| Crystal | Theory | Remark | Result | observed |
|---|---|---|---|---|
| tetragonal BaHfN2 (001)/orthorhombic Te2SO7 (010) junction | r2SCAN+rVV10 | - | work of separation 0.53 J/m²; shortest distance across 2.65 Å; interface dipole -4.84 eV | - |
| orthorhombic PtSi (100)/monoclinic Nb2O5 (100) junction | r2SCAN+rVV10 | this method failed a lab check: work of separation | work of separation 1.23 J/m² | - |
| C2/m Ni3Sn4(001) on Pn-3m SiC2N4(110) | r2SCAN+rVV10 | this method failed a lab check: work of separation | work of separation 0.41 J/m² | - |
| hexagonal Ba4Ta2O9 (10-12)/orthorhombic Mg2SiO4 (100) junction | r2SCAN+rVV10 | - | work of separation 1.23 J/m²; shortest distance across 1.89 Å; interface dipole -0.45 eV | - |
| Au (001)–SiO2 (0001) (quartz type) interface | r2SCAN+rVV10 | this method failed a lab check: a work of adhesion's change between two substrates | work of separation 0.34 J/m²; work of adhesion (at most twice the metal's surface energy) 0.34 J/m²; contact angle 139 degrees | Au on SiO2: work of adhesion 0.246 J/m² (1373 K, liquid metal, in high vacuum, sessile drop) |
| tetragonal Bi2O2Se (112)/cubic Ag2MoO4 (111) junction | r2SCAN+rVV10 | - | work of separation 1.13 J/m²; shortest distance across 2.26 Å; interface dipole -0.08 eV | - |
| Sc (0001)–aluminium diboride-structured ScB2 (10−11) interface | r2SCAN+rVV10 | - | work of separation 3.19 J/m²; work of adhesion (at most twice the metal's surface energy) 3.00 J/m²; contact angle 0 degrees; spacing 1.94 Å | - |
| α-CaF2 (110)/monoclinic Ba2TiO4 (10-1) junction | r2SCAN+rVV10 | - | work of separation 0.99 J/m²; shortest distance across 2.23 Å; interface dipole -0.29 eV | - |
| rhombohedral Ni3Se2 (11-20)/tetragonal LiOH (001) junction | r2SCAN+rVV10 | this method failed a lab check: work of separation | work of separation 0.59 J/m² | - |
| MgCu2-type YPt2 (110)/orthorhombic InBr (010) junction | r2SCAN+rVV10 | this method failed a lab check: work of separation | work of separation 1.48 J/m² | - |
| cubic BeS (100)/tetragonal HgCdTe2 (100) [zincblende (110)] junction | r2SCAN+rVV10 | - | work of separation 0.31 J/m²; shortest distance across 2.46 Å; interface dipole 0.66 eV | - |
| Ca (111)–rock salt-structured NbC (001) interface | r2SCAN+rVV10 | - | work of separation 1.89 J/m²; work of adhesion (at most twice the metal's surface energy) 1.12 J/m²; contact angle 0 degrees; spacing 2.38 Å | - |
| Sr (001)–tungsten carbide-structured MoC (10−11) interface | r2SCAN+rVV10 | - | work of separation 1.70 J/m²; work of adhesion (at most twice the metal's surface energy) 0.84 J/m²; contact angle 0 degrees; spacing 2.44 Å | - |
| hexagonal WB2 (0001)/orthorhombic KCuO2 (110) junction | r2SCAN+rVV10 | this method failed a lab check: work of separation | work of separation 5.25 J/m² | - |
| tetragonal Sr2TiO4 (001)/cubic InP (100) junction | r2SCAN+rVV10 | - | work of separation 0.88 J/m²; shortest distance across 2.14 Å; interface dipole -2.87 eV | - |
| half-Heusler LiAlGe (110)/hexagonal BN (0001) junction | r2SCAN+rVV10 | - | work of separation 0.28 J/m²; shortest distance across 3.09 Å; interface dipole 0.45 eV | - |
| rhombohedral B13C2 (01-12)/orthorhombic Ge2ON2 (110) junction | r2SCAN+rVV10 | this method failed a lab check: work of separation | work of separation 3.79 J/m² | - |
| hexagonal Ti2InN (0001)/orthorhombic SrCO3 (001) junction | r2SCAN+rVV10 | this method failed a lab check: work of separation | work of separation 0.60 J/m² | - |
| P-3m1 HfS2(0001) on I41/amd TbAsO4(100) | r2SCAN+rVV10 | - | work of separation 0.34 J/m²; shortest distance across 2.93 Å; interface dipole -0.20 eV | - |
| cubic BaMoO3 (110)/cubic Mo3Ge (110) junction | r2SCAN+rVV10 | - | work of separation 2.47 J/m²; shortest distance across 2.04 Å; contact potential -0.52 eV | - |
| monoclinic Cu2GeSe3 (010)/cubic La2Hf2O7 (110) junction | r2SCAN+rVV10 | - | work of separation 0.82 J/m²; shortest distance across 1.80 Å; interface dipole 1.06 eV | - |
| cubic RuAl (100)/tetragonal SrNb4O6 (001) junction | r2SCAN+rVV10 | - | work of separation 3.51 J/m²; shortest distance across 2.15 Å; contact potential 1.60 eV | - |
| cubic SnTe (100)/rhombohedral YOF (0001) junction | r2SCAN+rVV10 | - | work of separation 0.32 J/m²; shortest distance across 2.94 Å; interface dipole 0.05 eV | - |
| tetragonal CoSn2 (100)/orthorhombic SrBi2Ta2O9 (110) junction | r2SCAN+rVV10 | this method failed a lab check: work of separation | work of separation 0.67 J/m² | - |
| F-43m GaP(110) on Ia-3 Y2O3(110) | r2SCAN+rVV10 | - | work of separation 1.54 J/m²; shortest distance across 1.91 Å; interface dipole 2.78 eV | - |
| palmierite-type Ba3P2O8 (0001)/hexagonal AlN (11-20) junction | r2SCAN+rVV10 | - | work of separation 0.66 J/m²; shortest distance across 1.91 Å; interface dipole -3.34 eV | - |
| body-centered cubic W (110)/tetragonal Hf2Ge (211) junction | r2SCAN+rVV10 | - | work of separation 4.90 J/m²; shortest distance across 2.51 Å; contact potential 0.58 eV | - |
| α-CaF2 (110)/tetragonal Si3Ge (112) [diamond structure (110)] junction | r2SCAN+rVV10 | - | work of separation 0.88 J/m²; shortest distance across 1.78 Å; interface dipole -3.29 eV | - |
| K (110)–ZrO2-terminated cubic perovskite-structured BaZrO3 (001) interface | r2SCAN+rVV10 | this method failed a lab check: a work of adhesion's change between two substrates | work of separation 0.63 J/m²; work of adhesion (at most twice the metal's surface energy) 0.26 J/m²; contact angle 0 degrees | - |
| cubic InP (110)/cubic Rb2Te (110) junction | r2SCAN+rVV10 | - | work of separation 0.57 J/m²; shortest distance across 2.85 Å; interface dipole 1.90 eV | - |
| cubic GeTe (100)/hexagonal Al5C3N (0001) junction | r2SCAN+rVV10 | - | work of separation 0.56 J/m²; shortest distance across 2.18 Å; interface dipole 0.49 eV | - |
| Fm-3m TiN(100) on Fm-3m CaF2(110) | r2SCAN+rVV10 | this method failed a lab check: work of separation | work of separation 0.74 J/m² | - |